Simulation summary

Ge2PtS3Se3, two-dimensional (2D) nanosheet, +1% biaxial strain in its plane; DFT (PBE); strain energy 2.081 meV/atom; average in-plane stress σ2D (+ tensile, − compressive) 0.995 N/m
ordered InP0.25As0.75 (space group R3m), -2.4% uniaxial strain along [11-20]; GFN1-xTB (tight binding); strain energy 2.421 meV/atom; σ (uniaxial, tension positive) -1.175 GPa
MoSe2 (molybdenum diselenide), two-dimensional (2D) nanosheet, +1% uniaxial strain along a shortest lattice vector; rev-vdW-DF2; strain energy 1.017 meV/atom; uniaxial stress as force per unit width (positive for tension) 1.008 N/m
Fe2CoPd3Ni2 (space group Pmmm), -1.5% biaxial strain in the (100) plane; EAM (force field); strain energy 2.309 meV/atom; ⟨σ∥⟩ (tension positive) -2.054 GPa
intermetallic HfCo4Al8 (space group I4/mmm), +4.5% biaxial strain in the (110) plane, other dimensions held; MACE-MPA-0 (machine-learned potential); strain energy 50.96 meV/atom; ⟨σ∥⟩ (tension positive) 11.85 GPa
ordered In0.5Ga0.25Al0.25Sb (space group Fmm2), -1.5% biaxial strain in the (001) plane; DFT (PBE); strain energy 2.807 meV/atom; ⟨σ∥⟩ (tension positive) -0.951 GPa
ordered AlAs0.875Sb0.125 (space group Pm), +1.2% uniaxial strain along [010]; GFN1-xTB (tight binding); strain energy 0.692 meV/atom; σ (uniaxial, tension positive) 0.795 GPa
lithium magnesium zirconium oxide (Li2MgZrO4) (space group I-4m2), +1.6% uniaxial strain along [001], other dimensions held; optB86b-vdW; strain energy 0.628 meV/atom; σ (uniaxial, tension positive) 1.851 GPa
cubic strontium titanate (space group Pm-3m), -1% uniaxial strain along [001]; r2SCAN meta-GGA; strain energy 1.204 meV/atom; σ (uniaxial, tension positive) -3.161 GPa
ordered Cs0.5Rb0.5Cl0.75Br0.25 (space group P4mm), +1.6% biaxial strain in the (100) plane; PBE+D4; strain energy 1.643 meV/atom; ⟨σ∥⟩ (tension positive) 0.443 GPa
ordered CoGe0.5Si0.5 (space group P2_1), +2.4% uniaxial strain along [001], other dimensions held; DFT (PBEsol); strain energy 6.142 meV/atom; σ (uniaxial, tension positive) 6.936 GPa
In4P3As (space group Cm), +1% biaxial strain in the (001) plane; GFN1-xTB (tight binding); strain energy 1.436 meV/atom; ⟨σ∥⟩ (tension positive) 0.849 GPa
Se (space group P3121), -1.5% biaxial strain in the (0001) plane; r2SCAN+D3(BJ); strain energy 1.635 meV/atom; ⟨σ∥⟩ (tension positive) -0.342 GPa
LiBr, sheet, +1.6% biaxial strain in its plane; DFT (PBEsol); strain energy 1.833 meV/atom; average in-plane stress σ2D (+ tensile, − compressive) 0.466 N/m
WTe2 (tungsten ditelluride), two-dimensional (2D) nanosheet, +0.5% biaxial strain in its plane; PET-OMAD-S (machine-learned potential); strain energy 0.544 meV/atom; average in-plane stress σ2D (+ tensile, − compressive) 0.482 N/m
ordered WSi1.5Ge0.5 (space group Amm2), +2.4% biaxial strain in the (001) plane, other dimensions held; PET-MAD-S 1.6 (machine-learned potential); strain energy 21.32 meV/atom; ⟨σ∥⟩ (tension positive) 9.849 GPa
InGaSe2 (space group P4/mmm), +3% biaxial strain in the (001) plane; SCAN (remark: doubtful); strain energy 9.010 meV/atom
ordered Ba0.5Sr0.5TiO3 (space group Amm2), -0.75% uniaxial strain along [001]; rigid-ion Morse (force field) (remark: doubtful); strain energy 0.321 meV/atom; σ (uniaxial, tension positive) -1.109 GPa
HfSnSi2O8 (space group P2), +2% biaxial strain in the (010) plane; PET-OMAD-S (machine-learned potential); strain energy 6.710 meV/atom; ⟨σ∥⟩ (tension positive) 4.825 GPa
hexagonal zinc telluride (space group P6_3mc), +1.5% biaxial strain in the (0001) plane; PET-MAD-S 1.6 (machine-learned potential); strain energy 3.942 meV/atom; ⟨σ∥⟩ (tension positive) 1.442 GPa
ordered InGa0.5Al0.5O3 (space group Cm), +3% biaxial strain in the (001) plane, other dimensions held; MACE-MPA-0 (machine-learned potential); strain energy 17.10 meV/atom; ⟨σ∥⟩ (tension positive) 7.116 GPa
h-boron nitride, +1% uniaxial strain along [1-100]; vdW-DF-cx; strain energy 2.273 meV/atom; σ (uniaxial, tension positive) 8.225 GPa
GaAl5As6 (space group Cm), +1% uniaxial strain along [100]; GFN1-xTB (tight binding); strain energy 0.535 meV/atom; σ (uniaxial, tension positive) 0.783 GPa
In7GaP4As4 (space group Pmm2), +1.6% biaxial strain in the (001) plane; DFT (PBE); strain energy 3.037 meV/atom; ⟨σ∥⟩ (tension positive) 1.136 GPa